r2SCAN predicts that F on O's site in amorphous InGaZnO4 (cooled at 270 K/ps) (charge +1, as a fluoride ion, with F bonded to Ga at 1.96 Å, In at 2.15 Å, In at 2.37 Å) (remark: a learned potential made the glass) has a wavenumber of the highest harmonic normal mode of the defect in a frozen host of 486 1/cm and a net Bader charge of that fluorine atom of -0.81 e.